Computed values

DFT-r2SCAN run on rhombohedral KLuS₂(112̄0) surface (space group R3̄m), film thickness 6.0 Å finished: valence band maximum below the vacuum level = 4.48 eV
DFT-PBEsol run on monoclinic YGaO₃(001) surface (space group C2/m), film thickness 6.0 Å finished: valence band maximum below the vacuum level = 6.42 eV